Computed values

With PBEsol+SOC, we obtain for NdCuSi (P63/mmc) a calculated band gap of 0.00 eV.
With r2SCAN meta-GGA, we obtain for a neutral N vacancy (site 2 of 3) in Hf6N5 (C2/m) (33-atom supercell) a mean outward shift of the defect site's first shell of neighbours of 0.009 Å and a largest shift of a host atom of 0.056 Å.